Crystal; Symmetry; lab value; Method; Result
Cs2Mg2O7Si2; P-31m, #162; -; HSE06; "mass density 4.783 g/cm^3; average nearest-neighbor distance ⟨d_NN⟩ 1.937 Å; lattice parameter a 5.343 Å; c-axis lattice parameter 6.776 Å; mean Cs-site bond distance (CN = 20) 3.206 Å"
MgHfCu2Ga2; P-3m1; -; r2SCAN; "mass density 8.150 g/cm^3; average nearest-neighbor distance ⟨d_NN⟩ 2.588 Å; lattice parameter a 4.227 Å; c-axis lattice parameter 6.180 Å; mean Hf-site bond distance (CN = 14) 2.867 Å"
ordered AuGaPSb0.5As0.5; P2, #3; -; r2SCAN; "mass density 7.190 g/cm^3; average nearest-neighbor distance ⟨d_NN⟩ 2.399 Å; lattice parameter a 5.491 Å; cell length b 6.019 Å; c-axis lattice parameter 5.537 Å; β (conventional cell) 91.48 deg"
SrCaC2O6; R-3; -; HSE06; "mass density 3.062 g/cm^3; average nearest-neighbor distance ⟨d_NN⟩ 1.519 Å; lattice parameter a 5.119 Å; c-axis lattice parameter 17.75 Å; avg. distance from Ca to its 6 NNs 2.356 Å; avg. distance from Sr to its 6 NNs 2.549 Å"
ordered Cd0.25Mg0.75O; R3m, #160; -; r2SCAN; "mass density 4.016 g/cm^3; average nearest-neighbor distance ⟨d_NN⟩ 1.989 Å; lattice parameter a 3.291 Å; c-axis lattice parameter 32.98 Å; mean Mg-site bond distance (CN = 4) 1.993 Å"
BaP2O6 (barium metaphosphate); P-31m, #162; BaP2O6 (amorphous): density 3.66 g/cm³ (melt-quenched glass); r2SCAN; "mass density 4.625 g/cm^3; average nearest-neighbor distance ⟨d_NN⟩ 1.815 Å; lattice parameter a 4.567 Å; c-axis lattice parameter 5.869 Å; mean Ba-site bond distance (CN = 6) 2.650 Å"
K4Na4OSSe2; I4mm, #107; -; HSE06; "mass density 2.430 g/cm^3; average nearest-neighbor distance ⟨d_NN⟩ 2.775 Å; lattice parameter a 6.441 Å; c-axis lattice parameter 14.97 Å; avg. distance from S to its 4 NNs 2.891 Å; avg. distance from O to its 4 NNs 2.325 Å"
ordered TlCu3Se0.5S1.5; Cm, #8; -; r2SCAN; "mass density 7.229 g/cm^3; average nearest-neighbor distance ⟨d_NN⟩ 2.439 Å; lattice parameter a 14.43 Å; cell length b 3.840 Å; c-axis lattice parameter 8.559 Å; β (conventional cell) 110.8 deg"
CaO (calcia); P6_3/mmc, #194; CaO (Fm-3m): density 3.35 g/cm³ (theoretical (fully dense)); r2SCAN; "mass density 2.816 g/cm^3; average nearest-neighbor distance ⟨d_NN⟩ 2.307 Å; lattice parameter a 3.996 Å; c-axis lattice parameter 4.782 Å; mean Ca-site bond distance (CN = 5) 2.341 Å"
BiK2S2Se2Y; P2/m, #10; -; r2SCAN; "mass density 4.389 g/cm^3; average nearest-neighbor distance ⟨d_NN⟩ 2.933 Å; lattice parameter a 7.256 Å; cell length b 4.153 Å; c-axis lattice parameter 7.876 Å; β (conventional cell) 107.5 deg"
Hg4SSe2Te; R3m; -; r2SCAN; "mass density 7.732 g/cm^3; average nearest-neighbor distance ⟨d_NN⟩ 2.654 Å; lattice parameter a 4.395 Å; c-axis lattice parameter 43.14 Å; mean Hg-site bond distance (CN = 4) 2.696 Å"
ordered Zn0.5Hg0.5Te; P3m1, #156; -; HSE06; "mass density 6.726 g/cm^3; average nearest-neighbor distance ⟨d_NN⟩ 2.726 Å; lattice parameter a 4.483 Å; c-axis lattice parameter 14.78 Å; mean Te-site bond distance (CN = 4) 2.756 Å"